Computed values

[DFT (PBEsol)] β-Si3N4(0001) with NH2 and NH coverages of 6.0 and 6.0 nm⁻², band of the symmetric Si-N stretch of NH bonded to two Si (mixed with the symmetric Si-O stretch of O bonded to C and Si; one mode per cell) at the reacting site after the step N-H* + SiPh(OMe)3 → N-SiPh(OMe)2* + MeOH, 1.5 nm² surface cell (remark: not checked against measurements; the product may have lower forms): infrared intensity per cell for polarization perpendicular to the surface = 0.0 km/mol